Simulation summary

Formula, Method, Remark, Thermodynamic energy threshold E_thr at 0 K [eV]
F-atom loss on electron ionization of gaseous BiF₂ (products: BiF⁺ + F + 2 e⁻), PBE0-D3(BJ)//ωB97X-D3(BJ), not checked against measurements, 12.14
Br-atom loss on electron ionization of gaseous TeO₂Br (products: TeO₂⁺ + Br + 2 e⁻), PBE0-D3(BJ)//ωB97X-D3(BJ), not checked against measurements, 11.65
the gas-phase dissociative ionization e⁻ + ZrCp2Cl → ZrCp2⁺ + Cl + 2 e⁻, ωB97M-V//ωB97X-D3(BJ), not checked against measurements, 10.47
the gas-phase dissociative ionization e⁻ + VOCl3 → VCl3 + O⁺ + 2 e⁻, r2SCAN-D4//ωB97X-D3(BJ), not checked against measurements, 19.82
electron-impact fragmentation of RhH(PF₃) gas into the positive ion RhH⁺ and the negative ion PF₃⁻, r2SCAN-D4//ωB97X-D3(BJ), not checked against measurements, 11.12
gas-phase dissociative electron attachment e⁻ + TiCl(OMe) → Ti(OMe)⁻ + Cl, PBE0-D3(BJ)//ωB97X-D3(BJ), not checked against measurements, 4.60
the gas-phase dissociative ionization e⁻ + Rh(CO)(N2) → Rh(N2)⁺ + CO + 2 e⁻, r2SCAN-D4//ωB97X-D3(BJ), not checked against measurements, 9.96
the gas-phase dissociative ionization e⁻ + InHMeCl → InHMe⁺ + Cl + 2 e⁻, PBE0-D3(BJ)//ωB97X-D3(BJ), not checked against measurements, 10.45
gas-phase dissociative ionization e⁻ + SeH(OtBu) → SeH + OtBu⁺ (rearranged) + 2 e⁻, CCSD(T)//ωB97X-D3(BJ), not checked against measurements, 8.19
the gas-phase dissociative electron attachment e⁻ + Mo(NtBu)2(NMe2) → Mo(NtBu)(NMe2) + NtBu⁻, ωB97M-V//ωB97X-D3(BJ), not checked against measurements, 4.43
gas-phase Mo(CO)₂⁺ production via e⁻ + Mo(CO)₂(N₂) → Mo(CO)₂⁺ + N₂ + 2e⁻, r2SCAN-D4//ωB97X-D3(BJ), not checked against measurements, 8.83
electron-impact fragmentation of Nb(NH₂)₄ gas into the positive ion Nb(NH₂)₃⁺ and the negative ion NH₂⁻, PBE0-D3(BJ)//ωB97X-D3(BJ), not checked against measurements, 9.06
gas-phase DEA pathway of GeH₂(OH) with GeH₂⁻ as the ionic fragment and OH as the neutral fragment, CCSD(T)//ωB97X-D3(BJ), not checked against measurements, 2.09
gas-phase dissociative electron attachment e⁻ + MoCp → Mo + Cp⁻, r2SCAN-D4//ωB97X-D3(BJ), not checked against measurements, 0.41
electron-impact dissociative attachment of VCl₃I gas forming VCl₃ and I⁻, ωB97M-V//ωB97X-D3(BJ), "not checked against measurements; unsure, as CCSD(T) disagrees", -1.57
the gas-phase dissociative ionization e⁻ + WHF2 → WF2⁺ + H + 2 e⁻, CCSD(T)//ωB97X-D3(BJ), not checked against measurements; a ground state's spin is unsure, 11.05